Task: estimate the r²SCAN shifted to the HSE06 gap with spin–orbit coupling result for WBiNaTeO₈ in I4̄.
Answer: refractive index at 589 nm (across c) 2.20 and refractive index at 589 nm (along c) 2.18

Task: estimate the r²SCAN+U shifted to the HSE06 gap result for 8H hexagonal perovskite TaCrBa₂O₆.
Answer: refractive index at 589 nm (across c) 2.16 and refractive index at 589 nm (along c) 2.19

Q: What does r²SCAN shifted to the HSE06 gap give for Cu6OF11 in P1?
A: The refractive index at 589 nm (at 35° from c) is 2.32, the refractive index at 589 nm (at 57° from c) is 2.51 and the refractive index at 589 nm (at 29° from a) is 2.73.

Q: What does r²SCAN shifted to the HSE06 gap give for Na4CuPoO6 in C2/c?
A: The refractive index at 589 nm (at 5° from a) is 1.94, the refractive index at 589 nm (along b) is 2.03 and the refractive index at 589 nm (nearly perpendicular to the ab plane) is 2.11.

Q: What does r²SCAN+rVV10 shifted to the HSE06 gap give for C₁₃H₁₁Cl₂NO₄ in P1̄?
A: The refractive index at 589 nm (at 44° from a) is 1.66, the refractive index at 589 nm (at 39° from b) is 1.87 and the refractive index at 589 nm (at 52° from b) is 2.33.

Task: estimate the r²SCAN+U shifted to the HSE06 gap result for PaFeBiO₆ in Cmm2.
Answer: refractive index at 589 nm (along a) 2.48, refractive index at 589 nm (along b) 2.42 and refractive index at 589 nm (along c) 2.56

Task: estimate the r²SCAN+rVV10 shifted to the HSE06 gap result for BiIn3Te6 in P21/m.
Answer: refractive index at 589 nm (at 11° from a) 4.03, refractive index at 589 nm (along b) 4.16 and refractive index at 589 nm (at 38° from c) 4.65

Task: estimate the r²SCAN shifted to the HSE06 gap result for PdMgTeO₆ in P3̄1c.
Answer: refractive index at 589 nm (across c) 2.40 and refractive index at 589 nm (along c) 2.11

Task: estimate the r²SCAN+U+rVV10 shifted to the HSE06 gap result for PdMn₂Rb₃Cl₉ in P3̄m1.
Answer: refractive index at 589 nm (across c) 2.16 and refractive index at 589 nm (along c) 2.09

Q: What does r²SCAN+rVV10 shifted to the HSE06 gap give for CsRbYb2Bi2 in P4mm?
A: The refractive index at 589 nm (across c) is 2.76 and the refractive index at 589 nm (along c) is 2.70.

Q: What does r²SCAN+U shifted to the HSE06 gap give for CoCuF₅ in C2/c?
A: The refractive index at 589 nm (at 48° from c) is 1.56, the refractive index at 589 nm (at 25° from a) is 1.67 and the refractive index at 589 nm (along b) is 1.85.

Q: What does r²SCAN shifted to the HSE06 gap give for RhK₂CsO₄ in I4̄2m?
A: The refractive index at 589 nm (across c) is 2.03 and the refractive index at 589 nm (along c) is 1.87.